AuAlSeS (Cm); SG4; formation energy: -0.6 eV atom⁻¹
Rb6Na2Au4Bi3Sb (Cm); PET-OMat-S+D3(BJ) (machine-learned potential); formation energy: -0.4 eV atom⁻¹
CoNi2Te2 (Ibam); r2SCAN+rVV10 (remark: doubtful: it includes the strain energy of another functional's geometry); formation energy: 0.0 eV atom⁻¹
Ag3Al (C2/c); r2SCAN+D3(BJ); formation energy: 0.0 eV atom⁻¹
FeNi7 intermetallic (P-6m2); DFT (PBEsol); formation energy: 0.0 eV atom⁻¹
yttrium iridium oxide (Y3IrO) (Cmcm); GAM (remark: doubtful: it includes the strain energy of another functional's geometry); formation energy: -1.1 eV atom⁻¹
Mg2SeTe (R-3m); DFT-LDA; formation energy: -1.1 eV atom⁻¹
Hf3ZrPd2 intermetallic (P4mm); optB88-vdW (remark: doubtful: it includes the strain energy of another functional's geometry); formation energy: -0.5 eV atom⁻¹
Ba2Ca2SbBiS (I4mm); rSCAN; formation energy: -1.6 eV atom⁻¹
magnesium hafnium platinum antimonide (MgHfPt2Sb2) (I-42d); PET-MAD-S 1.6 (machine-learned potential); formation energy: -0.9 eV atom⁻¹
hafnium zirconium nitride (HfZrN) (P3m1); r2SCAN+SOC (remark: doubtful: it includes the strain energy of another functional's geometry); formation energy: -1.4 eV atom⁻¹
SrMgAu intermetallic (Pnma); BEEF-vdW (remark: doubtful: it includes the strain energy of another functional's geometry); formation energy: -0.6 eV atom⁻¹
alpha-As2Te3 (C2/m); r2SCAN+D3(BJ); formation energy: 0.0 eV atom⁻¹ [experiment: formation enthalpy -37.7 kJ/mol (monoclinic, 298.15 K)]
scandium titanium tin nitride (Sc2TiSnN) (P4/mmm); r2SCAN meta-GGA; formation energy: -1.2 eV atom⁻¹
ScPdCu intermetallic (Cmcm); HSE06 hybrid DFT (remark: doubtful: it includes the strain energy of another functional's geometry); formation energy: -0.7 eV atom⁻¹
V4Cr5 intermetallic (I4/mmm); DFT (PBEsol); formation energy: -0.1 eV atom⁻¹